Relaxed structures from a DFT study of interstitial H at the perfect screw dislocation in ZnTe (F-43m)

They can include metastable forms and reference structures, such as a clean host or a free molecule. Learned potentials proposed many of the starting structures, and made any amorphous part.

The defect in the dipole's cell (HTe288Zn288, charge +1), relaxed in r2SCAN:
577
Lattice="22.9788 -21.1906 2.1604 22.2197 21.1906 -2.162 0 0 17.2967" pbc="T T T"
Zn 32.445 11.056 -1.041
Te 14.893 10.086 -0.866
Te 29.927 10.228 -0.812
Zn 14.909 7.432 -0.75
Zn 17.391 10.971 -0.684
Te 17.382 13.623 -0.674
Zn 27.392 14.599 -0.673
Te 19.931 6.58 -0.561
Te 27.435 6.679 -0.599
Te 22.411 10.143 -0.598
Zn 24.902 11.052 -0.634
Te 24.896 13.701 -0.578
Zn 19.875 14.521 -0.561
Zn 22.417 7.494 -0.532
Zn 19.956 3.932 -0.377
Zn 27.444 4.039 -0.41
Te 19.846 17.171 -0.415
Zn 22.33 18.084 -0.38
Te 22.229 20.727 -0.105
Zn 25.052 0.476 0.005
Te 15.208 -0.554 0.147
Te 29.961 -0.411 0.055
Zn 17.651 0.376 0.052
Zn 22.699 -3.106 0.333
Zn 32.348 0.599 0.27
Te 6.108 3.155 0.334
Te 27.729 -3.948 0.456
Zn 30.21 -3.034 0.526
Zn 38.773 3.898 0.455
Zn 15.229 -3.17 0.552
Zn 8.559 4.098 0.637
Te 36.29 2.961 0.671
Te 8.596 6.721 0.765
Te 32.819 -7.475 0.885
Zn 12.744 -6.664 0.953
Te 12.74 -4.035 0.962
Zn 33.721 7.515 0.965
Te 11.117 10.139 1.034
Zn 11.129 7.486 1.134
Te 33.717 10.16 1.078
Te 10.222 -7.487 1.239
Zn 35.312 -6.601 1.216
Te 35.284 -3.925 1.273
Te 31.189 6.759 1.325
Zn 13.635 10.961 1.263
Te 13.689 2.945 1.412
Zn 31.181 4.148 1.424
Zn 28.664 11.098 1.38
Zn 7.661 -3.084 1.539
Te 16.164 6.532 1.45
Te 18.651 10.095 1.491
Te 26.169 10.196 1.52
Te 28.666 13.744 1.461
Zn 16.127 14.487 1.48
Zn 37.799 -3.153 1.639
Zn 16.174 3.868 1.637
Te 23.685 6.634 1.641
Zn 18.656 7.44 1.576
Zn 26.169 7.551 1.565
Zn 21.143 11.002 1.56
Te 21.137 13.654 1.596
Zn 23.628 14.561 1.6
Te 5.147 -3.939 1.66
Te 28.727 3.158 1.746
Te 21.236 3.062 1.822
Zn 23.707 3.99 1.819
Te 23.598 17.211 1.756
H 32.751 0.341 1.903
Te 37.647 -0.508 2.015
Te 7.418 -0.415 1.963
Zn 40.156 0.404 2.107
Zn 2.471 0.474 2.065
Zn 28.702 0.517 2.146
Te 18.907 -0.508 2.239
Te 26.274 -0.425 2.214
Zn 13.818 0.312 2.208
Zn 21.359 0.428 2.177
Te 21.611 -18.128 2.44
Zn 24.089 -17.202 2.436
Zn 9.683 0.691 2.436
Te 23.965 -3.982 2.524
Zn 18.965 -3.148 2.532
Zn 4.842 4.039 2.508
Te 24.064 -14.558 2.623
Zn 26.44 -3.059 2.563
Te 40.08 3.029 2.558
Zn 19.04 -13.738 2.692
Zn 26.55 -13.642 2.691
Zn 21.522 -10.184 2.716
Te 21.514 -7.538 2.69
Zn 23.999 -6.629 2.68
Te 16.492 -4.06 2.706
Te 16.544 -14.641 2.815
Te 19.031 -11.092 2.787
Te 26.55 -10.995 2.751
Te 29.05 -7.444 2.82
Zn 16.504 -6.696 2.815
Te 31.572 -3.901 2.814
Te 9.868 3.251 2.829
Zn 29.045 -10.096 2.891
Zn 35.052 3.967 2.921
Zn 14.012 -10.197 3.01
Zn 31.558 -6.577 3
Te 14.005 -7.559 3.08
Te 35.007 6.609 3.069
Zn 11.5 -3.088 3.157
Zn 32.447 11.06 3.285
Te 36.61 -7.579 3.365
Zn 8.96 -6.575 3.45
Te 11.642 -0.497 3.434
Zn 32.254 0.772 3.433
Te 12.394 6.574 3.352
Zn 34.074 -3.256 3.528
Zn 12.442 3.921 3.463
Zn 29.915 7.599 3.517
Te 14.892 10.076 3.463
Te 29.928 10.233 3.521
Te 8.969 -3.918 3.628
Te 32.493 3.333 3.561
Zn 14.909 7.424 3.575
Zn 17.391 10.959 3.638
Te 17.389 13.611 3.648
Te 27.435 6.686 3.726
Te 22.408 10.146 3.726
Zn 24.9 11.054 3.692
Te 24.894 13.704 3.747
Zn 27.391 14.601 3.654
Te 39.102 -4.051 3.766
Te 19.928 6.583 3.763
Zn 22.414 7.497 3.791
Zn 19.88 14.518 3.763
Zn 3.867 -3.072 3.863
Zn 41.587 -3.139 3.925
Te 17.48 3.004 3.864
Zn 19.954 3.934 3.948
Zn 27.445 4.047 3.877
Te 19.858 17.168 3.911
Zn 22.341 18.087 3.945
Te 24.979 3.117 4.004
Te 41.499 -0.494 4.197
Te 3.725 -0.426 4.189
Zn 43.968 0.435 4.243
Zn 6.165 0.538 4.181
Te 22.238 20.731 4.218
Te 30.057 -0.366 4.32
Zn 36.654 0.43 4.32
Zn 25.053 0.484 4.347
Te 22.606 -0.46 4.375
Zn 17.651 0.378 4.378
Te 15.208 -0.553 4.472
Te 25.355 -18.083 4.573
Zn 20.35 -17.247 4.636
Te 34.212 -0.635 4.614
Te 20.229 -4.021 4.708
Zn 22.704 -3.101 4.661
Te 6.106 3.152 4.657
Te 20.313 -14.603 4.829
Zn 22.802 -13.689 4.796
Zn 20.254 -6.665 4.849
Te 27.737 -3.927 4.77
Zn 30.214 -3.019 4.839
Zn 38.836 3.93 4.783
Te 27.812 -14.514 4.855
Te 22.792 -11.043 4.873
Zn 25.282 -10.133 4.903
Te 25.277 -7.483 4.857
Zn 27.769 -6.584 4.947
Zn 15.23 -3.169 4.877
Zn 15.299 -13.727 5.015
Zn 17.777 -10.209 4.966
Te 17.767 -7.568 4.967
Te 36.345 3.011 4.979
Zn 8.557 4.093 4.962
Zn 30.299 -13.619 5.063
Te 15.276 -11.085 5.14
Te 30.304 -10.98 5.078
Te 8.593 6.715 5.09
Te 32.822 -7.521 5.208
Zn 32.823 -10.174 5.316
Zn 12.745 -6.663 5.279
Te 12.74 -4.034 5.287
Zn 33.73 7.51 5.286
Te 11.116 10.125 5.364
Te 33.718 10.154 5.403
Zn 35.369 -6.841 5.543
Zn 11.127 7.475 5.461
Te 10.223 -7.484 5.566
Te 35.433 -4.207 5.599
Zn 13.642 10.915 5.616
Te 13.687 2.944 5.738
Zn 31.158 4.121 5.747
Te 31.199 6.738 5.653
Zn 28.661 11.101 5.709
Te 16.162 6.531 5.78
Te 18.649 10.093 5.819
Te 26.167 10.197 5.846
Te 28.664 13.746 5.789
Zn 16.143 14.451 5.813
Zn 7.66 -3.083 5.864
Zn 18.654 7.439 5.902
Zn 26.166 7.551 5.89
Zn 21.141 11.002 5.886
Te 21.135 13.653 5.924
Zn 23.626 14.563 5.927
Te 5.145 -3.937 5.986
Zn 37.893 -3.212 5.957
Zn 16.173 3.868 5.963
Te 23.682 6.638 5.966
Te 21.236 3.065 6.147
Te 28.717 3.173 6.063
Zn 23.706 3.995 6.141
Te 23.597 17.213 6.085
Te 37.953 -0.561 6.346
Te 7.416 -0.415 6.288
Zn 40.387 0.423 6.435
Zn 2.479 0.475 6.389
Zn 28.784 0.554 6.437
Te 26.348 -0.414 6.527
Zn 13.816 0.313 6.532
Zn 21.356 0.431 6.508
Te 18.906 -0.505 6.567
Te 21.624 -18.123 6.763
Zn 24.099 -17.198 6.76
Te 23.982 -3.971 6.848
Zn 9.681 0.69 6.762
Zn 4.845 4.04 6.834
Te 24.066 -14.556 6.947
Zn 18.965 -3.146 6.858
Zn 26.46 -3.056 6.892
Te 40.115 3.031 6.887
Zn 19.058 -13.724 7.017
Zn 26.55 -13.645 7.016
Zn 21.531 -10.175 7.04
Te 21.522 -7.529 7.013
Zn 24.009 -6.62 7.003
Te 16.492 -4.059 7.032
Te 16.561 -14.619 7.142
Te 19.04 -11.081 7.111
Te 26.544 -11 7.075
Te 29.034 -7.463 7.14
Zn 16.505 -6.695 7.141
Te 31.534 -3.963 7.109
Zn 29.038 -10.112 7.215
Te 9.867 3.25 7.154
Zn 14.014 -10.198 7.336
Zn 31.544 -6.628 7.317
Zn 35.086 3.948 7.256
Te 14.005 -7.559 7.406
Te 35.002 6.587 7.392
Zn 11.499 -3.088 7.482
Te 34.256 -0.698 7.48
Zn 32.446 11.055 7.609
Te 36.629 -7.636 7.744
Zn 34.066 -3.405 7.666
Te 12.393 6.572 7.681
Zn 8.959 -6.574 7.776
Te 11.64 -0.498 7.758
Zn 12.44 3.919 7.79
Zn 29.917 7.588 7.843
Te 14.897 10.062 7.814
Te 29.929 10.222 7.843
Te 32.502 3.262 7.867
Zn 14.91 7.413 7.912
Te 8.967 -3.917 7.954
Te 27.434 6.682 8.05
Zn 17.395 10.952 7.972
Zn 24.898 11.055 8.018
Te 17.391 13.601 7.992
Zn 27.388 14.601 7.982
Te 39.127 -4.092 8.113
Zn 32.173 0.747 8.112
Te 19.926 6.584 8.09
Zn 22.412 7.499 8.118
Te 22.406 10.147 8.053
Te 24.891 13.704 8.074
Zn 19.88 14.512 8.095
Zn 3.866 -3.071 8.191
Te 17.478 3.007 8.19
Zn 27.439 4.045 8.216
Zn 41.602 -3.153 8.258
Te 24.978 3.112 8.324
Zn 19.952 3.936 8.272
Te 19.857 17.16 8.252
Zn 22.337 18.084 8.278
Te 3.726 -0.425 8.518
Zn 36.702 0.406 8.497
Zn 6.165 0.54 8.508
Te 41.562 -0.512 8.569
Zn 44.011 0.435 8.591
Te 22.252 20.726 8.568
Te 22.629 -0.459 8.69
Te 30.006 -0.444 8.698
Zn 17.647 0.38 8.704
Zn 25.086 0.478 8.658
Te 15.205 -0.552 8.797
Te 25.358 -18.082 8.9
Zn 20.375 -17.234 8.968
Te 20.234 -4.021 9.03
Zn 22.709 -3.101 8.985
Te 6.108 3.155 8.983
Zn 22.81 -13.684 9.123
Te 27.748 -3.938 9.097
Zn 38.808 3.887 9.111
Te 20.322 -14.595 9.157
Te 27.813 -14.512 9.18
Te 22.794 -11.039 9.199
Zn 25.283 -10.134 9.23
Te 25.276 -7.485 9.182
Zn 20.256 -6.666 9.173
Zn 15.228 -3.168 9.202
Zn 30.263 -3.115 9.22
Zn 15.299 -13.737 9.346
Zn 17.776 -10.213 9.292
Te 17.768 -7.571 9.291
Zn 27.768 -6.593 9.275
Te 36.313 2.941 9.306
Zn 8.559 4.097 9.287
Zn 30.3 -13.616 9.388
Te 30.305 -10.977 9.402
Te 8.595 6.72 9.415
Te 15.273 -11.095 9.466
Te 32.818 -7.511 9.531
Zn 32.825 -10.165 9.641
Zn 12.744 -6.664 9.604
Te 12.739 -4.035 9.612
Zn 33.725 7.498 9.616
Te 11.114 10.138 9.689
Te 33.715 10.142 9.725
Zn 11.127 7.486 9.786
Te 10.222 -7.489 9.889
Zn 35.345 -6.74 9.852
Te 35.359 -4.098 9.871
Zn 13.63 10.963 9.936
Te 31.2 6.706 9.97
Zn 28.664 11.089 10.035
Te 13.687 2.946 10.065
Zn 31.154 4.088 10.1
Te 16.162 6.533 10.115
Te 28.666 13.737 10.112
Zn 16.124 14.478 10.138
Zn 37.855 -3.195 10.248
Zn 7.657 -3.082 10.191
Zn 18.655 7.44 10.232
Zn 26.166 7.548 10.216
Te 18.649 10.093 10.154
Te 26.167 10.193 10.168
Zn 21.141 11.002 10.215
Te 5.143 -3.937 10.315
Zn 16.173 3.869 10.293
Te 23.683 6.633 10.289
Te 21.133 13.653 10.257
Zn 23.624 14.562 10.255
Te 28.71 3.145 10.387
Te 23.593 17.211 10.419
Te 21.236 3.061 10.468
Zn 23.706 3.989 10.466
Te 37.852 -0.571 10.635
Te 7.413 -0.413 10.617
Zn 40.296 0.388 10.743
Zn 2.487 0.475 10.725
Zn 21.364 0.426 10.821
Zn 28.771 0.532 10.836
Te 18.911 -0.508 10.885
Te 26.335 -0.428 10.86
Zn 13.813 0.314 10.858
Te 21.632 -18.124 11.096
Zn 24.104 -17.195 11.089
Zn 9.678 0.694 11.091
Te 23.98 -3.978 11.171
Zn 18.966 -3.149 11.18
Zn 26.462 -3.071 11.219
Te 40.087 3.008 11.218
Zn 4.847 4.044 11.16
Te 24.069 -14.554 11.274
Zn 19.045 -13.739 11.343
Zn 26.553 -13.641 11.342
Te 21.517 -7.536 11.338
Zn 24.004 -6.627 11.329
Te 19.033 -11.093 11.436
Te 26.548 -10.996 11.401
Zn 21.524 -10.183 11.366
Te 16.492 -4.062 11.354
Te 16.549 -14.651 11.466
Zn 29.042 -10.102 11.539
Te 29.042 -7.454 11.466
Zn 16.503 -6.699 11.465
Te 31.565 -3.938 11.46
Te 34.231 -0.521 11.525
Te 9.868 3.255 11.48
Zn 31.554 -6.6 11.645
Zn 35.017 3.937 11.643
Zn 14.011 -10.204 11.661
Te 14.003 -7.565 11.729
Te 34.995 6.58 11.718
Zn 11.497 -3.088 11.806
Zn 32.444 11.048 11.933
Zn 34.074 -3.108 11.959
Te 12.393 6.582 12.005
Te 36.602 -7.58 12.055
Zn 8.958 -6.578 12.099
Te 11.637 -0.498 12.083
Zn 12.442 3.927 12.115
Te 14.884 10.098 12.136
Te 32.461 3.25 12.236
Zn 14.905 7.441 12.236
Zn 29.927 7.559 12.176
Te 29.931 10.201 12.166
Te 8.967 -3.921 12.277
Zn 17.387 10.971 12.298
Zn 24.9 11.051 12.342
Te 17.374 13.622 12.318
Zn 27.391 14.6 12.301
Te 39.084 -4.069 12.43
Te 19.93 6.58 12.414
Te 27.435 6.674 12.371
Zn 22.416 7.494 12.442
Te 22.41 10.142 12.377
Te 24.895 13.7 12.397
Zn 19.867 14.521 12.422
Zn 3.861 -3.07 12.519
Zn 32.265 0.69 12.54
Te 17.481 3.002 12.513
Zn 27.439 4.038 12.545
Zn 41.565 -3.151 12.582
Te 24.975 3.106 12.647
Zn 19.956 3.931 12.597
Te 19.832 17.169 12.579
Zn 22.317 18.085 12.604
Zn 36.401 0.348 12.821
Zn 6.162 0.541 12.839
Te 41.509 -0.511 12.887
Te 3.724 -0.425 12.855
Zn 43.968 0.428 12.915
Te 22.215 20.727 12.897
Te 22.616 -0.465 13.013
Zn 17.649 0.375 13.023
Zn 25.069 0.471 12.987
Te 15.206 -0.555 13.118
Te 30.021 -0.425 13.051
Te 25.361 -18.081 13.228
Zn 20.348 -17.249 13.292
Zn 22.706 -3.106 13.308
Te 6.109 3.158 13.309
Zn 22.8 -13.691 13.447
Te 20.23 -4.026 13.354
Te 27.743 -3.94 13.425
Zn 38.76 3.874 13.438
Te 20.312 -14.607 13.481
Te 27.816 -14.509 13.505
Te 22.789 -11.045 13.524
Te 25.273 -7.489 13.507
Zn 20.252 -6.67 13.498
Zn 15.227 -3.171 13.525
Zn 30.249 -3.088 13.543
Zn 17.77 -10.219 13.616
Zn 25.28 -10.137 13.554
Te 17.764 -7.577 13.615
Zn 27.765 -6.592 13.598
Zn 8.56 4.103 13.612
Zn 15.291 -13.748 13.669
Zn 30.302 -13.609 13.713
Te 30.308 -10.97 13.727
Te 36.272 2.939 13.666
Te 8.598 6.727 13.74
Te 15.269 -11.104 13.789
Te 32.816 -7.492 13.858
Zn 12.742 -6.668 13.927
Te 12.738 -4.038 13.935
Zn 33.714 7.494 13.946
Zn 32.824 -10.145 13.965
Te 33.711 10.141 14.049
Te 11.114 10.154 14.012
Zn 11.13 7.498 14.11
Te 10.221 -7.494 14.211
Zn 35.326 -6.655 14.163
Te 35.313 -4.013 14.173
Te 31.197 6.686 14.314
Zn 13.619 11.013 14.258
Zn 28.663 11.094 14.348
Te 13.689 2.945 14.386
Te 16.165 6.532 14.427
Te 28.667 13.74 14.431
Zn 7.661 -3.084 14.512
Zn 31.162 4.054 14.485
Zn 26.169 7.543 14.54
Te 18.652 10.095 14.469
Te 26.17 10.19 14.491
Zn 21.144 11.001 14.535
Zn 16.107 14.51 14.464
Te 5.147 -3.939 14.635
Zn 37.806 -3.157 14.571
Zn 16.174 3.868 14.612
Te 23.685 6.631 14.612
Zn 18.657 7.441 14.552
Te 21.136 13.652 14.573
Zn 23.627 14.561 14.574
Te 28.695 3.155 14.721
Te 23.596 17.21 14.731
Te 21.238 3.06 14.793
Zn 23.71 3.987 14.791
Te 37.758 -0.535 14.929
Te 7.42 -0.414 14.939
Zn 21.355 0.424 15.144
Zn 40.215 0.386 15.052
Zn 2.459 0.472 15.053
Zn 28.756 0.544 15.149
Te 18.904 -0.512 15.208
Te 26.319 -0.427 15.183
Zn 13.818 0.313 15.181
Te 21.619 -18.128 15.418
Zn 24.094 -17.199 15.411
Zn 9.684 0.694 15.41
Te 23.973 -3.982 15.496
Zn 18.963 -3.151 15.503
Zn 26.453 -3.067 15.543
Te 40.074 3.013 15.536
Zn 4.842 4.043 15.484
Te 24.066 -14.557 15.597
Zn 19.033 -13.746 15.667
Zn 26.55 -13.642 15.665
Te 26.548 -10.997 15.725
Zn 21.52 -10.187 15.69
Te 21.514 -7.54 15.662
Zn 24.001 -6.63 15.653
Te 16.489 -4.065 15.678
Te 16.538 -14.659 15.791
Te 19.028 -11.098 15.76
Te 29.04 -7.452 15.791
Zn 16.5 -6.701 15.788
Te 31.559 -3.922 15.785
Te 9.869 3.254 15.802
Zn 29.042 -10.099 15.863
Zn 14.007 -10.207 15.984
Zn 31.545 -6.577 15.967
Zn 34.94 3.931 15.979
Te 34.982 6.579 16.049
Te 14.001 -7.568 16.053
Zn 11.499 -3.088 16.129
Te 34.113 -0.45 16.05
Zn 34.063 -3.029 16.291
Te 12.395 6.58 16.324
Te 36.576 -7.517 16.381
Zn 8.96 -6.577 16.421
Te 11.642 -0.497 16.407
Zn 12.443 3.925 16.436
Zn 29.915 7.594 16.481
Te 8.969 -3.92 16.6
Te 32.441 3.138 16.604
Te 39.048 -4.032 16.761
Zn 3.864 -3.072 16.838
Te 17.482 3.003 16.835
Zn 41.539 -3.138 16.909
Te 24.975 3.111 16.976
Zn 36.341 0.334 17.143
Te 41.433 -0.498 17.218
Te 3.726 -0.427 17.167
Zn 43.913 0.425 17.244
Zn 6.165 0.54 17.155
Te 22.603 -0.466 17.336
Te 25.354 -18.082 17.55
Zn 20.335 -17.251 17.611
Te 20.225 -4.028 17.678
Te 20.309 -14.607 17.803
Te 27.816 -14.508 17.829
Zn 22.797 -13.693 17.77
Te 22.788 -11.048 17.847
Te 25.27 -7.493 17.832
Zn 20.249 -6.672 17.821
Zn 17.766 -10.221 17.939
Zn 25.278 -10.14 17.877
Te 17.762 -7.578 17.939
Zn 27.762 -6.596 17.922
Zn 15.276 -13.752 17.99
Zn 30.302 -13.605 18.037
Te 15.266 -11.105 18.112
Te 30.311 -10.963 18.051
Zn 32.829 -10.136 18.292
